DFT results

compound & system & functional & remark & result \\
\hline
a-InGaZnO$_{4}$ & H atom (neighbours Ga at 1.63 Å (which has 3 O), Zn at 1.85 Å (3 O); nearest O at 2.71 and 2.78 Å) at an O vacancy holding one H (charge +1; as H on metal; the missing O was bonded to 2 Ga and 1 Zn; nearest metals Ga at 1.8 Å, Zn at 2.0 Å, Ga at 2.8 Å, Zn at 3.2 Å and In at 3.3 Å) & r²SCAN & such values missed their lab check, which had only other elements; a learned potential made the glass & C_Q (e²qQ/h) of ²H 0.069 MHz; EFG asymmetry parameter η 0.22 \\
vapor-phase SiCl(OH)$_{2}$ splitting into neutral SiCl(OH) and OH fragments & - & r2SCAN-D4//ωB97X-D3(BJ) & not checked against measurements & 0 K bond dissociation energy 3.64 eV \\
carbon-doped Hf$_{0.5}$Zr$_{0.5}$O$_{2}$ in the polar Pca2_1 phase, C on 3.12% of cation sites & σ = 0, Zr$_{16}$Hf$_{15}$CO$_{64}$ SQS (one configuration), homogeneous P reversal through Pbcm, O anions traversing the metal planes & r²SCAN & the same calculation in r2SCAN+rVV10 missed its lab check; real films switch at far lower fields & intrinsic coercive field for forward switching, from the steepest slope of the energy path 21.4 MV/cm; theoretical intrinsic coercivity from the steepest slope of the polarization-reversal path, backward 31.7 MV/cm \\
Al(CH3CH(CH2)CH3)2(ad) + TiI4(ad) → Al(CH3CH(CH2)CH3)2I(ad) + TiI3(ad) on γ-TiAl(110) (Al-terminated) & - & harmonic transition-state theory on optB88-vdW//rev-vdW-DF2 & the same calculation in rev-vdW-DF2 missed its lab check on barriers; the program warned about an electronic state; close to its periodic image, so may depend on the cell's size; no saddle was found on the path & log10 of the backward rate constant in site⁻¹ s⁻¹ at 300 °C and unit coverages 2.6 \\
acidic hydrolysis of the SiC or SiCO cluster model Si(OH)$_{3}$-CH$_{2}$SiH$_{3}$ at its Si–C bond by H$_{3}$O⁺ in the aqueous phase & 6 extra explicit H2O, [etchant] = 1 M, direct route, no adduct & ωB97M-V/C-PCM//B3LYP-D4 & this method missed its lab check; the change with temperature is unreliable; probably too high, as the hydronium must stay beside the bond & log10 of the Eyring rate constant per bond (s⁻¹) at 80 °C and 1 M etchant -11.7; log10 of the Eyring rate constant per bond (s⁻¹) at 160 °C and 1 M etchant -8.9 \\
BPSG oxide with atomic ratios B/Si = 3/14 and P/Si = 2/14 (simulation cell Si$_{28}$B$_{6}$P$_{4}$O$_{75}$) & reaction P-O + H2 → P-H + H-O of one molecule with one P-O bond, local environment of one typical 1.56 Å bond: 4 O around the attacked P, 1 P and 1 Si around the departing O, with a 143° bond angle at the latter & transition-state theory on r2SCAN+rVV10 & not checked against measurements; the glass is a bond-switching model; other bonds change too; the highest of 2 saddles; the H passes by way of another atom; a higher saddle may lie on the way; no tunnelling or back reaction & base-10 logarithm of the ZPE-inclusive rate prefactor in s⁻¹ at 900 °C 12.4 \\
pristine Cu(111) & C atom (in C5H5Ru; bonded to H, 2 C and Ru; one of 5 alike) of the adsorbed product of the step RuCp2 → Ru(C5H5)* + C5H5*, areal coverage of 1.14 per square nanometer & r2SCAN+rVV10 & the product may have lower forms & C–H bond length 1.08 Å; C–C bond length 1.43 Å; C–Ru bond length 2.16 Å; height relative to the topmost heavy atom of the surface before adsorption 3.6 Å \\
single Sb atom on suspended graphene with a hexavacancy (one C6 ring missing) whose 6 rim atoms are each saturated with one F & - & RPBE on r2SCAN+rVV10 geometries & the same calculation in r2SCAN+rVV10 missed its lab check; a lower state that displaces an atom of the sheet isn't counted; a site away from the opening is lower & −ΔE$_{ads}$ at the most stable site, relative to the free atom -0.04 eV; energy change from an adatom on the pristine sheet to the most stable site -0.04 eV \\